Simulation summary

B2GP-PLYP-D3(BJ)//ωB97X-D3(BJ) gives gaseous Hf(NHtBu)(OMe)3 (name: (tert-butylamido)trimethoxohafnium) (remark: not checked against measurements) an ionization energy without geometry relaxation of 8.01 eV and an adiabatic IE of 7.44 eV. ωB97M-V//ωB97X-D3(BJ) gives gaseous Fe(CO)4(PF3) (name: tetracarbonyl(trifluorophosphine)iron) (remark: not checked against measurements; the double hybrid and the other functionals disagree) an ionization energy without geometry relaxation of 8.34 eV and an adiabatic IE of 7.39 eV. ωB97M-V//ωB97X-D3(BJ) gives gaseous NiH(dmamp) (name: (1-dimethylamino-2-methyl-2-propoxo)hydridonickel) (remark: not checked against measurements; spin-contaminated) an ionization energy without geometry relaxation of 8.47 eV. CCSD(T)//ωB97X-D3(BJ) gives gaseous Mo(CO)3(PH3) (name: tricarbonyl(phosphine)molybdenum) (remark: not checked against measurements) an ionization energy without geometry relaxation of 7.84 eV, an adiabatic IE of 7.54 eV, a vertical electron affinity EA_v of 1.09 eV, an adiabatic electron affinity (EA_a) of 1.25 eV and an anion VDE of 1.32 eV. r2SCAN-D4//ωB97X-D3(BJ) predicts that gaseous Zn(OSiMe3)2 (name: bis(trimethylsiloxo)zinc) (remark: not checked against measurements; this method's vertical and adiabatic electronic energies are in an impossible order, so at least one is poor) has an ionization energy without geometry relaxation of 8.62 eV and an adiabatic IE of 8.66 eV. ωB97M-V//ωB97X-D3(BJ) predicts that gaseous W(CO)4(PMe3) (name: tetracarbonyl(trimethylphosphine)tungsten) (remark: not checked against measurements) has an ionization energy without geometry relaxation of 7.20 eV, a vertical electron affinity EA_v of 1.32 eV, an adiabatic electron affinity (EA_a) of 1.52 eV and an anion VDE of 1.83 eV. r2SCAN-D4//ωB97X-D3(BJ) gives gaseous LaH(NMe2)2 (name: bis(dimethylamido)hydridolanthanum) (remark: not checked against measurements) an ionization energy without geometry relaxation of 6.91 eV, an adiabatic IE of 6.56 eV, a vertical electron affinity EA_v of 0.41 eV, an adiabatic electron affinity (EA_a) of 0.47 eV and an anion VDE of 0.57 eV. CCSD(T)//ωB97X-D3(BJ) predicts that gaseous YH(NMe2)2 (name: bis(dimethylamido)hydridoyttrium) (remark: not checked against measurements) has an ionization energy without geometry relaxation of 7.87 eV, an adiabatic IE of 7.32 eV, a vertical electron affinity EA_v of 0.20 eV, an adiabatic electron affinity (EA_a) of 0.52 eV and an anion VDE of 0.73 eV. CCSD(T)//ωB97X-D3(BJ) predicts that gaseous RhCp(PH3) (name: (cyclopentadienyl)(phosphine)rhodium) (remark: not checked against measurements; a ground state's spin is unsure) has an ionization energy without geometry relaxation of 6.40 eV, an adiabatic IE of 6.11 eV, a vertical electron affinity EA_v of 0.76 eV and an adiabatic electron affinity (EA_a) of 1.06 eV. r2SCAN-D4//ωB97X-D3(BJ) gives gaseous ScCl3(thf) (name: trichloro(tetrahydrofuran)scandium) (remark: not checked against measurements) an ionization energy without geometry relaxation of 9.91 eV, an adiabatic IE of 9.57 eV, an adiabatic electron affinity (EA_a) of 0.46 eV and an anion VDE of 1.23 eV. PBE0-D3(BJ)//ωB97X-D3(BJ) predicts that gaseous Sb(OH)(OiPr)2 (name: hydroxodiisopropoxoantimony) (remark: not checked against measurements) has an ionization energy without geometry relaxation of 9.21 eV, an adiabatic IE of 8.76 eV, an adiabatic electron affinity (EA_a) of 0.41 eV and an anion VDE of 2.01 eV.